Computed values

aqueous-phase ligand exchange equilibrium [Ga(H2O)6]³⁺ + N2H4 ⇄ [Ga(N2H5)(OH)(H2O)4]³⁺ + H2O, ligand, in any protonation state: hydrazine; DLPNO-CCSD(T)/CBS//B3LYP-D4 plus ωB97M-V/SMD solvation with no outer waters (remark: the same calculation in ωB97M-V/SMD missed its lab check; the method's mean absolute error on like measurements is 9.5 log units); log10 of the complex formation constant at 25 °C 8.0